| formula | symmetry | theory | refractive index at long wavelengths | electronic permittivity | refractive index at 589 nm | birefringence at long wavelengths | birefringence at 589 nm | Abbe number |
|---|---|---|---|---|---|---|---|---|
| trigonal Sr3NiNb2O9 | P-3m1, trigonal | r2SCAN+U shifted to the HSE06 gap | 2.10 | 4.42 | 2.16 | 0.019 | 0.021 | 28 |